Task: estimate the r²SCAN result for BaHf4N6 (space group Cmcm).
Answer: bulk modulus 193 GPa

Task: estimate the r²SCAN result for the (11-20) facet of CdGa₄As₄Se (space group R3m, #160).
Answer: semilocal ionisation energy 5.19 eV and semilocal electron affinity 4.44 eV

Task: estimate the r²SCAN result for the (101) facet of Gd₄Ni₃C₅ (space group C2/m, #12).
Answer: surface energy 1.38 J/m2

Task: estimate the HSE result for Cs₂Sr₂(CO₃)₃ (space group I2₁3, #199).
Answer: calculated band gap 6.52 eV

Task: estimate the r²SCAN result for Nb₃P (space group P4₂/n, #86).
Answer: shear modulus 77 GPa and Young's modulus 205 GPa

Task: estimate the r²SCAN result for Bi₇TiSi₈O₂₈ (space group P1, #1) (remark: the magnetic order is undecided).
Answer: largest atomic moment 0.70 μB, magnetisation 0.02 T and lead of parallel spins over the best other order 0.0 meV per magnetic atom

Q: What does an optimally tuned hybrid (PBE-based) give for K₂Y₄Cu₄Se₉ (space group C2/m, #12)?
A: The tuned share of exact exchange at short range is 39.2 % and the spread of the Wannier function that it's tuned on is 2.52 Å².

Task: estimate the r2SCAN+rVV10 result for Sc₃TiO (space group Pm-3m, #221).
Answer: density 3.71 g/cm³, energy above competing phases 53 meV/atom, cohesive energy 5.34 eV/atom and states at Fermi level 0.75 per eV per atom

Task: estimate the r2SCAN+rVV10 result for the (001) facet of InSbSe (space group Pnma, #62).
Answer: ionization potential 5.63 eV

Q: What does r²SCAN give for the (110) facet of Ba₂CuIrO₆ (space group I4/m, #87) (slab: large)?
A: The adsorption energy of H2O by r2SCAN is -1.02 eV.

Q: What does r²SCAN give for CuGa₂AsS₂ (space group I-4m2, #119)?
A: The density is 4.74 g/cm³, the energy above competing phases is 39 meV/atom and the cohesive energy is 3.63 eV/atom.

Task: estimate the r²SCAN result for CaTiO3 (space group R3c).
Answer: density 3.98 g/cm³, energy above competing phases 10 meV/atom and cohesive energy 6.50 eV/atom
In the lab, CaTiO3 (perovskite, Pnma) shows a density of 4 g/cm³ (specific gravity).

Q: What does an optimally tuned hybrid (PBE-based) give for cubic thallous iodide?
A: The tuned share of exact exchange at short range is 35.2 % and the spread of the Wannier function that it's tuned on is 4.25 Å².

Task: estimate the r2SCAN+rVV10 result for Sr₃HgO (space group Pm-3m, #221).
Answer: shear modulus 22 GPa and Young's modulus 57 GPa

Task: estimate the r²SCAN result for CeMnSn (space group C2/m, #12).
Answer: bulk modulus 73 GPa

Q: What does r²SCAN give for a neutral La vacancy defect (v_La) in LaRh₃Ga₂ (space group P6/mmm, #191)?
A: The change of the net moment by a vacancy is 0.00 μB.

Q: What does r²SCAN give for the (110) facet of ScPd₄Au₄ (space group I4/mmm, #139)?
A: The work function is 4.91 eV.

Task: estimate the r²SCAN result for LaPtI (space group P-3m1) (no spin).
Answer: volume 33.8 Å³/atom

Task: estimate the r²SCAN result for the (100) facet of Y₃TlN (space group Pm-3m, #221).
Answer: surface energy 1.14 J/m2

Task: estimate the r2SCAN+rVV10 result for InSn₂Bi (space group I-42d, #122).
Answer: magnetic moment 0.00 μB/atom

Q: What does r²SCAN give for Sc5AsTe5 (space group C2/m)?
A: The bulk modulus is 59 GPa.

Task: estimate the r²SCAN result for RuIn2 (space group Fddd).
Answer: magnetic moment 0.00 μB/atom

Q: What does vdW-DF-cx give for 1T-nickel ditelluride (space group P-3m1, #164)?
A: The density is 7.87 g/cm³, the energy above competing phases is -21 meV/atom and the states at Fermi level is 0.55 per eV per atom.
Experiment gives it a density of 7.575 g/cm³ (melonite, X-ray density).

Task: estimate the DD-r2SCANH with spin-orbit coupling result for Ag₂SiSe₃ (space group Cmc2₁, #36).
Answer: calculated band gap 1.69 eV

Q: What does r2SCAN+rVV10 give for Li2NdZn4 (space group I4/mmm)?
A: The elongation of the equilibrium shape is 1, the flatness of the equilibrium shape is 1.028, the share of the equilibrium shape on its main form of face is 29 %, the mean surface energy of the equilibrium shape is 1.15 J/m², the formation energy of a 5 nm particle is -0.128 eV per atom and the sphericity of the equilibrium shape is 0.97.

Q: What does r2SCAN+rVV10 give for the (201) facet of CsI₅ (space group Cmcm, #63)?
A: The surface energy is 0.13 J/m2.

Q: What does r²SCAN give for ThCoSi₂ (space group Cmcm, #63)?
A: The elongation of the equilibrium shape is 1.06, the flatness of the equilibrium shape is 1.027, the share of the equilibrium shape on its main form of face is 35 %, the mean surface energy of the equilibrium shape is 1.67 J/m², the formation energy of a 5 nm particle is -0.545 eV per atom and the sphericity of the equilibrium shape is 0.96.

Task: estimate the an estimate of Ce³⁺'s light (r2SCAN+U ΔSCF and a learned potential's force constants, scaled to measurement) result for Sr₄Al₆O₁₂Se (space group I-43m, #217).
Answer: estimated energy of Ce³⁺'s 5d-4f emission 3.66 eV

Task: estimate the r2SCAN, against HSE06's band edges result for substitutional Co on the Ge site (Co_Ge) in K2NiF4-type calcium orthogermanate.
Answer: defect's donor level, below the conduction-band bottom 4.27 eV, defect's acceptor level, above the valence-band top 1.69 eV and defect's deepest level, from the nearer band edge 1.69 eV

Task: estimate the r²SCAN result for LaRhSi₃ (space group I4mm, #107).
Answer: formation energy -0.86 eV/atom

Task: estimate the r²SCAN result for ZnAlSbTe (space group Pmm2, #25).
Answer: formation energy -0.38 eV/atom

Q: What does r²SCAN give for the (112) facet of NbPtSi (space group Pnma, #62)?
A: The adsorption energy of whole H2O in r2SCAN is -1.01 eV.